Simulation summary

monoclinic Bi$_3$PtNi (P2$_1$/m, No. 11), uniaxially strained by +0.75% along [001]; DFT (r2SCAN); density of states within about 0.2 eV of the Fermi level 0.473 states/eV per atom
tetragonal TaTi$_4$C$_5$ (I4/m, No. 87), external pressure of 15 GPa; hybrid DFT (HSE06); density of states within about 0.2 eV of the Fermi level 0.149 states/eV per atom
trigonal BiIn$_2$Au$_2$ (P$\bar{3}$m1, No. 164), lattice fixed to that of Au$_2$In$_2$Sb; MS2 (remark: doubtful: the k-mesh, or the interpolation on it, may be too coarse); density of states within about 0.2 eV of the Fermi level 0.378 states/eV per atom
orthorhombic Al$_3$NiLuLa$_2$Ge$_2$ (Amm2, No. 38), uniaxially strained by +1% along [010]; DFT (PBEsol); density of states within about 0.2 eV of the Fermi level 0.489 states/eV per atom; energy relative to the unstrained cell 0.310 meV/atom; uniaxial stress, positive in tension 0.506 GPa